Calculated properties

Task: estimate the full matrix elements in PBEsol, on HSE06's bands result for GaO (gallium(II) oxide) (Pbca) (carriers: electrons).
Answer: electron mobility calculated with full electron–phonon matrix elements 240 cm² V⁻¹ s⁻¹

Q: What does full matrix elements in PBEsol, on HSE06's bands give for ordered Cd$_{0.25}$Zn$_{0.75}$Te (P$\bar{4}$3m) (carriers: electrons)?
A: The electron mobility calculated with full electron–phonon matrix elements is 1200 cm² V⁻¹ s⁻¹.

Q: What does full matrix elements in PBEsol, on HSE06's bands give for CsNdSb$_{4}$O$_{12}$ (P$\bar{3}$1m) (carriers: electrons)?
A: The electron mobility calculated with full electron–phonon matrix elements is 44 cm² V⁻¹ s⁻¹.

Task: estimate the full matrix elements in PBEsol, on HSE06's bands result for Be$_{4}$GeO$_{6}$ (P3) (carriers: electrons).
Answer: electron mobility calculated with full electron–phonon matrix elements 130 cm² V⁻¹ s⁻¹

Task: estimate the full matrix elements in PBEsol, on HSE06's bands result for 2H-SiC (P63mc).
Answer: electron mobility calculated with full electron–phonon matrix elements 1700 cm² V⁻¹ s⁻¹

Q: What does full matrix elements in PBEsol, on HSE06's bands give for As2Te2S (R-3m)?
A: The electron mobility calculated with full electron–phonon matrix elements is 1200 cm² V⁻¹ s⁻¹.

Task: estimate the full matrix elements in PBEsol, on HSE06's bands result for TlPrTe$_{2}$ (R$\bar{3}$m) (carriers: electrons).
Answer: electron mobility calculated with full electron–phonon matrix elements 53 cm² V⁻¹ s⁻¹

Task: estimate the full matrix elements in PBEsol, on HSE06's bands result for Be2Si2C3 (I-4m2) (carriers: electrons).
Answer: electron mobility calculated with full electron–phonon matrix elements 1700 cm² V⁻¹ s⁻¹

Q: What does full matrix elements in PBEsol, on HSE06's bands give for Zn2VN3 (Cmc21)?
A: The electron mobility calculated with full electron–phonon matrix elements is 120 cm² V⁻¹ s⁻¹.

Q: What does full matrix elements in PBEsol, on HSE06's bands give for MgB$_{4}$ (magnesium tetraboride) (Pnma)?
A: The electron mobility calculated with full electron–phonon matrix elements is 94 cm² V⁻¹ s⁻¹.

Q: What does full matrix elements in PBEsol, on HSE06's bands give for TbBiO$_{3}$ (R$\bar{3}$) (carriers: electrons)?
A: The electron mobility calculated with full electron–phonon matrix elements is 42 cm² V⁻¹ s⁻¹.

Task: estimate the full matrix elements in PBEsol, on HSE06's bands result for B$_{2}$AsP (Pmn2$_{1}$).
Answer: electron mobility calculated with full electron–phonon matrix elements 1700 cm² V⁻¹ s⁻¹

Q: What does full matrix elements in PBEsol, on HSE06's bands give for Si11As4 (F-43m) (carriers: both)?
A: The electron mobility calculated with full electron–phonon matrix elements is 1000 cm² V⁻¹ s⁻¹ and the full-matrix-element hole mobility is 120 cm² V⁻¹ s⁻¹.

Q: What does full matrix elements in PBEsol, on HSE06's bands give for 3R-LaCuO$_{2}$?
A: The electron mobility calculated with full electron–phonon matrix elements is 27 cm² V⁻¹ s⁻¹.

Q: What does full matrix elements in PBEsol, on HSE06's bands give for tetragonal platinous sulfide?
A: The electron mobility calculated with full electron–phonon matrix elements is 360 cm² V⁻¹ s⁻¹ and the full-matrix-element hole mobility is 380 cm² V⁻¹ s⁻¹.

Task: estimate the full matrix elements in PBEsol, on HSE06's bands result for orthorhombic ZnGeN2 (Pna21).
Answer: electron mobility calculated with full electron–phonon matrix elements 1000 cm² V⁻¹ s⁻¹

Task: estimate the full matrix elements in PBEsol, on HSE06's bands result for Ba$_{2}$AuBi (Fm$\bar{3}$m) (carriers: electrons).
Answer: electron mobility calculated with full electron–phonon matrix elements 580 cm² V⁻¹ s⁻¹

Q: What does full matrix elements in PBEsol, on HSE06's bands give for InSbSe$_{3}$ (Pnma)?
A: The electron mobility calculated with full electron–phonon matrix elements is 97 cm² V⁻¹ s⁻¹.

Task: estimate the full matrix elements in PBEsol, on HSE06's bands result for SrSnN$_{2}$ (R$\bar{3}$m) (carriers: electrons).
Answer: electron mobility calculated with full electron–phonon matrix elements 930 cm² V⁻¹ s⁻¹

Q: What does full matrix elements in PBEsol, on HSE06's bands give for WSe$_{2}$ (tungsten(IV) selenide) (R3m) (carriers: electrons)?
A: The electron mobility calculated with full electron–phonon matrix elements is 1400 cm² V⁻¹ s⁻¹.

Task: estimate the full matrix elements in PBEsol, on HSE06's bands result for Zn4SiO6 (I-4) (carriers: electrons).
Answer: electron mobility calculated with full electron–phonon matrix elements 120 cm² V⁻¹ s⁻¹

Task: estimate the full matrix elements in PBEsol, on HSE06's bands result for HgZn3S4 (P-43m) (carriers: electrons).
Answer: electron mobility calculated with full electron–phonon matrix elements 410 cm² V⁻¹ s⁻¹

Q: What does full matrix elements in PBEsol, on HSE06's bands give for HgZn$_{2}$BeSe$_{4}$ (I$\bar{4}$2m) (carriers: electrons)?
A: The electron mobility calculated with full electron–phonon matrix elements is 550 cm² V⁻¹ s⁻¹.

Q: What does full matrix elements in PBEsol, on HSE06's bands give for MgBeSn2P4 (I-4)?
A: The electron mobility calculated with full electron–phonon matrix elements is 530 cm² V⁻¹ s⁻¹.

Task: estimate the full matrix elements in PBEsol, on HSE06's bands result for ordered Ge$_{0.5}$Si$_{0.5}$C (P$\bar{4}$m2) (carriers: electrons).
Answer: electron mobility calculated with full electron–phonon matrix elements 1500 cm² V⁻¹ s⁻¹

Task: estimate the full matrix elements in PBEsol, on HSE06's bands result for Ba$_{2}$Sn$_{4}$Te$_{5}$Se (P$\bar{3}$m1) (carriers: both).
Answer: electron mobility calculated with full electron–phonon matrix elements 200 cm² V⁻¹ s⁻¹ and full-matrix-element hole mobility 210 cm² V⁻¹ s⁻¹

Q: What does full matrix elements in PBEsol, on HSE06's bands give for CuAlTeSe (P222$_{1}$) (carriers: electrons)?
A: The electron mobility calculated with full electron–phonon matrix elements is 1100 cm² V⁻¹ s⁻¹.

Q: What does full matrix elements in PBEsol, on HSE06's bands give for GeS$_{2}$ (germanium disulphide) (I$\bar{4}$2d) (carriers: electrons)?
A: The electron mobility calculated with full electron–phonon matrix elements is 14 cm² V⁻¹ s⁻¹.

Q: What does full matrix elements in PBEsol, on HSE06's bands give for CuAlS2 (Pna21) (carriers: electrons)?
A: The electron mobility calculated with full electron–phonon matrix elements is 620 cm² V⁻¹ s⁻¹.

Task: estimate the full matrix elements in PBEsol, on HSE06's bands result for 2H-moly disulfide (carriers: electrons).
Answer: electron mobility calculated with full electron–phonon matrix elements 200 cm² V⁻¹ s⁻¹

Q: What does full matrix elements in PBEsol, on HSE06's bands give for BeAl2C2 (R3m) (carriers: electrons)?
A: The electron mobility calculated with full electron–phonon matrix elements is 880 cm² V⁻¹ s⁻¹.

Task: estimate the full matrix elements in PBEsol, on HSE06's bands result for β-silver monoiodide (P6$_{3}$mc).
Answer: electron mobility calculated with full electron–phonon matrix elements 220 cm² V⁻¹ s⁻¹ and full-matrix-element hole mobility 37 cm² V⁻¹ s⁻¹